Compound	Space group	System	Method	Result
ZnHfO3	R3c	-	PET-OMAD-S+D3(BJ) (machine-learned potential)	volume 11.2 Å³/atom
CdMgSSe	R3m, No. 160	+0.75% (0001) biaxial strain	DFT (LDA)	energy relative to the unstrained cell 0.825 meV/atom; mean in-plane stress, positive in tension 0.732 GPa
CsKLa2O4	P-6m2	-	MS-PBEl	mean electron effective mass 0.67 m_e
TiIrPtNi	Pmmm, No. 47	-	LAK	theoretical band gap 0.00 eV